{"formula": "thermal ALD of NiSi on Ni/Si-terminated NiSi(010) (axes b < a < c) from Ni(Me-amd)2, then SiH4, then H2", "case": "doses: 10 Pa for 2 s then 100 Pa for 10 s then 100 Pa for 10 s, with 5 s purges, Me-amd: N,N'-dimethylacetamidinate", "xc": "a mean-field microkinetic model on rev-vdW-DF2 (worse than guessing on published processes)", "remark": "this model missed its lab check; growth from the precursor alone may be false; the precursor already loosens a ligand as it lands; the model has no sink for the precursor's carbon, so any that stays limits growth; saturation is unsure, as dense layers rebuild the surface; by-products leave only because the model's crowding weakens their binding; unlimited, CVD-like growth from an endless supply of gas, off the film's composition, with solid C favoured; the amount may depend on the film's assumed reach", "net Ni growth per cycle (200 °C) [atoms/nm²]": 48, "net Si growth per cycle (200 °C) [atoms/nm²]": 96}
{"formula": "thermal ALD of Ni2Si on Ni-terminated δ-Ni2Si(100) (b < a < c setting) using Ni(PF3)4 followed by SiH4", "case": "doses: 10 Pa for 2 s then 100 Pa for 10 s, with 5 s purges", "xc": "a mean-field microkinetic model on r²SCAN+rVV10//rev-vdW-DF2 (worse than guessing on published processes)", "remark": "this model missed its lab check; growth from the precursor alone may be false; saturation is unsure, as dense layers rebuild the surface; unlimited, CVD-like growth from an endless supply of gas, off the film's composition; the precursor alone deposits more if its residues can form a compound; not yet steady", "net Ni growth per cycle (400 °C) [atoms/nm²]": 1.4, "net Si growth per cycle (400 °C) [atoms/nm²]": 2.9}